Within HSE06, Sr(BrO3)2·H2O (C2/c) is found to have a calculated minimum direct band gap of 6.00 eV and a calculated band gap including spin-orbit coupling of 5.92 eV.